Computed values

formula	system	theory	remark	result
Pca2_1 Hf0.5Zr0.5O2 (110) slab in vacuum (8 cation layers)	spontaneous polarization along c, Hf/Zr/Hf/Zr plane sequence, top and bottom surfaces each with 1 NH3 added per 37 Å²	r2SCAN+rVV10	not checked against measurements	cation Bader charge averaged over cation layer 1 on both sides (layer 1 = outermost) 2.62 e; cation Bader charge averaged over cation layer 2 on both sides (layer 1 = outermost) 2.66 e; cation Bader charge averaged over cation layer 3 on both sides (layer 1 = outermost) 2.67 e; cation Bader charge averaged over cation layer 4 on both sides (layer 1 = outermost) 2.67 e
freestanding (110)-oriented monoclinic ZrO2 (P21/c) thin film with a thickness of 5 cation layers	clean slab	r2SCAN+rVV10	not checked against measurements	average cation Bader charge in cation layer 1 (counted from the surface with the higher vacuum level) 2.58 e; average cation Bader charge in cation layer 2 (counted from the surface with the higher vacuum level) 2.66 e; average cation Bader charge in cation layer 3 (counted from the surface with the higher vacuum level) 2.67 e; average cation Bader charge in cation layer 4 (counted from the surface with the higher vacuum level) 2.65 e; average cation Bader charge in cation layer 5 (counted from the surface with the higher vacuum level) 2.60 e
Pca2_1 HfO2 (101) slab in vacuum (8 cation layers)	c as the polar axis, each termination takes up 3 HCl per cell of area 36 Å², terminations named for their as-cleaved polarity	r2SCAN+rVV10	not checked against measurements; the film left that phase as it relaxed, and what it became depends on the search	mean Bader charge of the cations in cation layer 1 from the face the polarization points toward 2.61 e; mean Bader charge of the cations in cation layer 2 from the face the polarization points toward 2.66 e; mean Bader charge of the cations in cation layer 3 from the face the polarization points toward 2.66 e; mean Bader charge of the cations in cation layer 4 from the face the polarization points toward 2.66 e; mean Bader charge of the cations in cation layer 5 from the face the polarization points toward 2.66 e; mean Bader charge of the cations in cation layer 6 from the face the polarization points toward 2.66 e